Formula	Space group	Case	Theory	E_vac − E_CBM [eV]
LiZnCl3	-	sheet	DFT (PBEsol)	3.1
In2GeTe	I-42d	(110) facet, 9.0 Å thick film	DFT (r2SCAN)	3.8